DFT results

PET-OMat-S (machine-learned potential) predicts that rhombohedral SnSi$_{4}$C$_{5}$ in R3m, No. 160 has an elastic stiffness constant C$_{44}$ of 135.6 GPa.